{"formula": "Ti2IrGa3", "sg": "P63/mmc", "case": "(10-14) surface", "xc": "r²SCAN", "surface formation energy [J/m^2]": 1.70}